Ga3SiCN3 (Pm), element: N
functional: r2SCAN, initial state alone
mean initial-state N 1s core-level binding energy: 394.98 eV
range of initial-state N 1s binding energies across sites: 0.19 eV

A-site-ordered perovskite SmCu3Fe4O12
functional: r²SCAN
remark: 4f levels left out
theoretical bandgap: 0.00 eV

LuBi7V24O72 (C2, monoclinic)
functional: r²SCAN
theoretical bandgap: 2.72 eV

scheelite-type ErVO4, Ni interstitial defect (Ni(i))
functional: the study of a defect (r2SCAN, against HSE06's band edges)
energy of formation of the defect with the Fermi energy at the gap centre, in the growth limit that favours it: 0.60 eV
interstitial E_f at EF = Eg/2 (elemental chemical potential): 0.60 eV

zeta-Ta4C3, (0001)-oriented surface, sites: 2
functional: RPA, on RPBE's structures
RPA adsorption energy of CO: -1.76 eV

chalcopyrite MgSnP2
functional: HSE
theoretical bandgap: 2.15 eV

K2UTeO7 (P2_1/c, monoclinic)
functional: r2SCAN+rVV10
bulk modulus: 57 GPa

Cs3OI (P63/mmc)
functional: r2SCAN+rVV10
theoretical bandgap: 2.22 eV

La11V12O36 (P1)
functional: r2SCAN+U
theoretical bandgap: 0.46 eV

LaMo2SbO9 (C2/c, monoclinic), Sr substitutional on La (Sr(La))
functional: the study of a defect (r2SCAN, against HSE06's band edges, with one trapped carrier's self-interaction removed)
energy of formation of the defect with the Fermi energy at the gap centre, in the growth limit that favours it: 0.81 eV

aurihydrargyrumite (Au6Hg5)
functional: r²SCAN
bulk modulus: 94 GPa

Zn2TeSe (P-4m2, tetragonal), ion: Cu, by: interstitial, directions: 1
functional: r2SCAN+rVV10 (on a learned potential's structures, which DFT didn't relax again where its forces were small, with any size correction from that potential's own relaxations)
lowest energy barrier for long-range migration of interstitial Cu: 0.17 eV

Fe5Al (C2/m, monoclinic)
functional: r²SCAN
net magnetic moment μ: 2.10 μ_B/atom

Fe2Co3Ga (P-3m1, trigonal)
functional: r²SCAN
net magnetic moment μ: 1.67 μ_B/atom

CuAlSnSe4 (I-4, tetragonal)
functional: r²SCAN
volumetric mass density: 4.96 g/cm3
E_compound − E_competing phases: 5 meV/atom
atomisation energy per atom: 3.59 eV/atom

Ca2Pd2Ga (C2/c, monoclinic), (11-1)-oriented surface
functional: the study of a molecule's splitting in DFT (r2SCAN, on a path from the gas that only a learned potential relaxed)
remark: on (11−1)
dissociative adsorption barrier of gas-phase H2S (r2SCAN): 0.00 eV

Ba2Hf3O8 (C2/m, monoclinic), N interstitial defect (N(i))
functional: r²SCAN
remark: with one O atom pushed out of its site
N binding energy (one added atom): -3.42 eV
relaxation volume of one N interstitial: 6.6 Å³

CdZnSe2 (P-4m2, tetragonal)
functional: r2SCAN+rVV10
volumetric mass density: 5.52 g/cm3
E_compound − E_competing phases: 14 meV/atom
atomisation energy per atom: 2.87 eV/atom

Hg2SnSiP4 (I-42m)
functional: HSE
E_form: -0.03 eV/atom

MnGaAl2 (I4/mmm, tetragonal), (112)-oriented surface
functional: r²SCAN
γ_surf: 0.88 J m-2

SnSiO3 (R-3, rhombohedral)
functional: r2SCAN+rVV10
bulk modulus: 54 GPa

CsLaZnTe3 (Cmcm, orthorhombic)
functional: r2SCAN+rVV10
volumetric mass density: 5.22 g/cm3
E_compound − E_competing phases: -3 meV/atom
atomisation energy per atom: 3.72 eV/atom
measured: density = 5.248 g/cm³ (orthorhombic, 153 K, calculated from X-ray cell)

Mn3As (Cmcm, orthorhombic)
functional: r²SCAN
ΔE for the lowest-energy site swap of two unlike atoms: 2.73 eV

Mn2NiPtSb2 (I-42d, tetragonal)
functional: r²SCAN
theoretical bandgap: 0.00 eV